First-principles data

Compound & Theory & Remark & Refractive index (633 nm) \\
\hline
amorphous Sn49Zn26In15Mg10 oxide & r2SCAN with HSE06's shift & a learned potential made the glass & 2.042 \\
amorphous zinc gallium tin oxide (Ga/(Zn+Ga+Sn) = 0.3, Sn/(Zn+Ga+Sn) = 0.3) & r2SCAN with HSE06's shift & a learned potential made the glass & 2.008 \\
amorphous C58Si42 at 2.236 g/cm³ & r2SCAN with HSE06's shift & a learned potential made the glass; this method failed a lab check: refractive index & 2.727 \\
amorphous Si62C23N10B5 at 2.486 g/cm³ & r2SCAN with HSE06's shift & a learned potential made the glass; this method failed a lab check: refractive index & 3.376 \\
amorphous H44Si31C25 at 2.086 g/cm³ & r2SCAN with HSE06's shift & a learned potential made the glass; this method failed a lab check: refractive index & 2.209 \\
amorphous tin gallium zinc oxide (Ga/(Sn+Ga+Zn) = 0.37, Zn/(Sn+Ga+Zn) = 0.2) & r2SCAN with HSE06's shift & a learned potential made the glass & 2.026 \\
amorphous Si$_{0.535}$N$_{0.465}$:H (14 at.% H, mass density 2.864 g cm⁻³) & r2SCAN with HSE06's shift & a learned potential made the glass; this method failed a lab check: refractive index & 2.533 \\
amorphous tin zinc gallium oxide (Zn/(Sn+Zn+Ga) = 0.28, Ga/(Sn+Zn+Ga) = 0.14) & r2SCAN with HSE06's shift & a learned potential made the glass & 2.025 \\
amorphous indium tin aluminum germanium oxide (Sn/(In+Sn+Al+Ge) = 0.29, Al/(In+Sn+Al+Ge) = 0.24, Ge/(In+Sn+Al+Ge) = 0.17) & r2SCAN with HSE06's shift & a learned potential made the glass & 1.937 \\
amorphous SiLaON (31.7 at.% Si, 7.9 at.% La, 30.2 at.% O and 30.2 at.% N) & r2SCAN with HSE06's shift & a learned potential made the glass & 1.875 \\
amorphous In60Mg28Zn7Ge5 oxide & r2SCAN with HSE06's shift & a learned potential made the glass & 2.023 \\
amorphous tin zinc germanium oxide (Zn/(Sn+Zn+Ge) = 0.35, Ge/(Sn+Zn+Ge) = 0.27) & r2SCAN with HSE06's shift & a learned potential made the glass & 1.962 \\